Computed values

Calculations on RuCo₅Ni₄ (Pm, no. 6) with r2SCAN meta-GGA yield a lattice parameter along the a axis of 4.302 Å, a b lattice parameter of 4.058 Å, a c lattice constant of 6.659 Å and an interaxial angle β in the conventional cell of 108.7 °. With DFT-LDA, we obtain for the Ni₂AuInSb(112̄0) surface (P3m1, no. 156) (film 8.5 angstroms in thickness) a density of states within about 0.2 eV of the Fermi energy of 0.540 states/eV per atom.